Simulation summary

Formula  Symmetry  Case  Method  Remark  Result
cesium copper hafnium selenide CsCuHfSe₃  Cmcm, no. 63  slab: large  RPBE  relaxed again to a volume 11% larger than its try's  adsorption energy of CO by RPBE -0.69 eV
rhodium indium telluride Rh₃In₆Te  Fmm2, no. 42  -  RPBE  -  adsorption energy of CO by RPBE -1.37 eV
intermetallic CoRu₃  P6₃/mmc, no. 194  (0001) surface  RPBE  -  adsorption energy of CO by RPBE -1.56 eV
niobium nitride Nb₁₂N₁₃  I4̄m2, no. 119  (001) surface, slab: large  RPBE  -  adsorption energy of CO by RPBE -0.28 eV
Ba₂PdGaSiP  Pmm2, no. 25  (111) surface  RPBE  -  adsorption energy of CO by RPBE -1.13 eV
titanium tantalum nitride Ti₃TaN₄  Pm3̄m, no. 221  (100) surface  RPBE  -  adsorption energy of CO by RPBE -0.95 eV
ikunolite (Bi₄S₃)  -  (0001) surface  RPBE  -  adsorption energy of CO by RPBE -0.01 eV; adsorption energy of COOH by RPBE 0.83 eV; adsorption energy of CO less that of COOH by RPBE -0.84 eV
Ti₄Ge₂N₃  P6₃/mmc, no. 194  (0001) surface, slab: large  RPBE  -  adsorption energy of CO by RPBE -0.09 eV